DFT results

SrCa3Rh (#2), (001) slab, 14.1 Å film by r2SCAN meta-GGA -> N(E) within ~0.2 eV of E_F 0.631 states/eV per atom
MgNbPt2 (#123), (110) slab, 8.1 Å film by MS-PBEl -> N(E) within ~0.2 eV of E_F 0.755 states/eV per atom
V11Ru (#71), (001) slab, 6.2 Å film by SOGGA -> N(E) within ~0.2 eV of E_F 1.512 states/eV per atom
Sc3PdAl3Si2 (P-62m), (10-10) surface, 22.8 Å film by r2SCAN meta-GGA -> N(E) within ~0.2 eV of E_F 0.347 states/eV per atom
NbPdSi (#62), (010) slab, 7.5 Å film by DFT (PBEsol) -> N(E) within ~0.2 eV of E_F 0.783 states/eV per atom
Nb3WMo2 (#8), (010) slab, 9.6 Å film by HISS -> N(E) within ~0.2 eV of E_F 0.732 states/eV per atom
MgPdGa, (10-10)-oriented slab, about 8 Å thick (on the ordered crystal's own axes), with In for the outermost Ga by MS0 -> N(E) within ~0.2 eV of E_F 0.437 states/eV per atom
In2GaTe3 (#139), (100) slab, 6.4 Å film by DFT (PBEsol) -> N(E) within ~0.2 eV of E_F 0.364 states/eV per atom
VCr7 (#139), (100) slab, 8.0 Å film by DFT (PBEsol) -> N(E) within ~0.2 eV of E_F 0.946 states/eV per atom
AuCu3In (#74), (100) slab, 8.2 Å film by GAM -> N(E) within ~0.2 eV of E_F 0.334 states/eV per atom
TaNiP (#62), (100) slab, 12.1 Å film by DFT (PBEsol) -> N(E) within ~0.2 eV of E_F 0.582 states/eV per atom
MnCo5Ga4 (#123), (110) slab, 4.0 Å film by HSE06 hybrid DFT -> N(E) within ~0.2 eV of E_F 0.201 states/eV per atom, spin polarization near E_F 19.36 %, highest spin moment of any atom 3.989 μ_B
Sc2BiO2 (I4/mmm), (101) surface, 10.5 Å film by r2SCAN+D3(BJ)-ATM (remark: doubtful) -> N(E) within ~0.2 eV of E_F 0.093 states/eV per atom
Ti4Nb4Rh (#139) by r2SCAN meta-GGA -> N(E) within ~0.2 eV of E_F 1.419 states/eV per atom
NaPoSe2 (I41/amd), (101) surface, 5.3 Å film by DFT (PBEsol) -> N(E) within ~0.2 eV of E_F 0.430 states/eV per atom
Ti5Mo (#2), (001) slab, 13.2 Å film by r2SCAN+SOC -> N(E) within ~0.2 eV of E_F 1.422 states/eV per atom
HfNb2P (#63), (010) slab, 14.7 Å film by TM -> N(E) within ~0.2 eV of E_F 0.685 states/eV per atom
Pt2Au (#139), (100) slab, 4.2 Å film by DFT (PBEsol) -> N(E) within ~0.2 eV of E_F 1.649 states/eV per atom
Au2Cu3InSn6 (R-3), (11-20) surface, 7.5 Å film by DFT (PBEsol) -> N(E) within ~0.2 eV of E_F 0.448 states/eV per atom
ZrSbSe (Immm) by DFT (PBEsol) -> N(E) within ~0.2 eV of E_F 0.179 states/eV per atom, arithmetic mean of the Voigt and Reuss shear moduli 52.97 GPa, VRH Young's modulus 132.4 GPa, Poisson's ratio from the Hill-averaged bulk and shear moduli 0.250, polycrystalline P-wave velocity 4.714 km/s, transverse wave speed c_T in a polycrystalline solid 2.722 km/s
NbRu3Co2Al4 (P4mm) by r2SCAN meta-GGA -> N(E) within ~0.2 eV of E_F 0.486 states/eV per atom, arithmetic mean of the Voigt and Reuss shear moduli 108.9 GPa, VRH Young's modulus 277.9 GPa, elastic stiffness c11 334.3 GPa, elastic stiffness c12 130.2 GPa, elastic stiffness c13 142.6 GPa
TiAl3-type TaNi3, (100) slab, 7.2 Å film by DFT (PBEsol) -> N(E) within ~0.2 eV of E_F 0.989 states/eV per atom
TiPt8 (#139), (100) slab, 16.6 Å film by r2SCAN+SOC -> N(E) within ~0.2 eV of E_F 1.002 states/eV per atom
Pd3Ag4 (#71), (010) slab, 4.0 Å film by DFT (PBEsol) -> N(E) within ~0.2 eV of E_F 0.557 states/eV per atom
La2Ru2Al (#71), (100) slab, 8.0 Å film by MVS -> N(E) within ~0.2 eV of E_F 0.555 states/eV per atom
Ni4ZnAl3 (#123), (110) slab, 10.1 Å film by DFT (PBEsol) -> N(E) within ~0.2 eV of E_F 0.567 states/eV per atom
CaY2Au2CuIn3 (#38), (110) slab, 7.1 Å film by SOGGA (remark: doubtful) -> N(E) within ~0.2 eV of E_F 0.546 states/eV per atom
Zr4NS, (110) film, about 8 Å thick ({100} on the underlying tetragonal axes), with Te for the outermost S by vdW-DF-cx -> N(E) within ~0.2 eV of E_F 0.754 states/eV per atom
PtNiSb4 (#10) by r2SCAN+rVV10 -> N(E) within ~0.2 eV of E_F 0.324 states/eV per atom
Ag3Zn4Al4 (#2), (100) slab, 14.1 Å film by HSEsol -> N(E) within ~0.2 eV of E_F 0.248 states/eV per atom
NiAuSn6 (C2/m), (100) surface, 9.4 Å film by HSE06 hybrid DFT -> N(E) within ~0.2 eV of E_F 0.281 states/eV per atom
PtGaSi (#129) by r2SCAN meta-GGA -> N(E) within ~0.2 eV of E_F 0.348 states/eV per atom